Calculated properties

Mo3GaB3 (Cmcm, No. 63) by DFT-r2SCAN → ΔEf -0.4 eV per atom
Ge3Sb4O12 (I-43d, No. 220) by DFT-r2SCAN → ΔEf -1.6 eV per atom
NbFe10Co18Ni4Cu2Ga13 (Pm, No. 6) by DFT-r2SCAN → ΔEf -0.2 eV per atom
Be2HfN2 (P6_3/mmc, No. 194) by DFT-r2SCAN → ΔEf -1.2 eV per atom
Y8H (P3m1, No. 156), NSP calculation by DFT-r2SCAN → ΔEf -0.1 eV per atom
Cs3Bi5O9 (P31m, No. 157) by r2SCAN+rVV10 → ΔEf -1.3 eV per atom
CsY2Hf3N6 (P-3m1, No. 164) by DFT-r2SCAN → ΔEf -1.7 eV per atom
Hf11MoN16 (P2, No. 3) by HSEsol → ΔEf -1.6 eV per atom
Al2Si34C35O (Pm, No. 6) by DFT-r2SCAN → ΔEf -0.3 eV per atom
Fe14CoGa (Cmmm) by DFT-r2SCAN → ΔEf -0.1 eV per atom
Mn2FeRh4Sb (Pmmn, No. 59) by DFT-r2SCAN → ΔEf -0.4 eV per atom
Li2CdZn2SnS6 (P-4, No. 81) by DFT-r2SCAN → ΔEf -1.0 eV per atom
Hf3Cd4B4 (R-3m, No. 166) by DFT-r2SCAN → ΔEf -0.6 eV per atom
Li4OBrCl (P4/nmm, No. 129) by DFT-r2SCAN → ΔEf -1.9 eV per atom
WO3 (P6mm, No. 183) by r2SCAN+U → ΔEf -2.2 eV per atom [measured: WO3 (yellow, P21/c): formation enthalpy -200.8 kcal/mol, or -2.177 eV/atom (298 K)]
BS (P-3c1, No. 165) by rev-vdW-DF2 → ΔEf -0.5 eV per atom